Crystal, Space group, Method, Remark, Result
C6H14Mo2N2O8S4Zn, P21, r²SCAN+rVV10, -, electric field gradient Vzz at Zn -5.38 ×10²¹ V/m²; quadrupole asymmetry parameter for zinc 0.52; magnitude of e²qQ/h at the Zn site 15.9 MHz; highest-frequency Zn NQR line 4.54 MHz
Y2FeNiAl4, Amm2, DFT-r2SCAN, "metallic, and in good metals electrons carry most of the heat", B/G 1.68; longitudinal wave velocity 5.93 km/s; transverse sound velocity 3.41 km/s; mean acoustic wave velocity 3.79 km/s; characteristic Debye temperature Θ 430 K; minimum phonon thermal conductivity 1.0 W m⁻¹ K⁻¹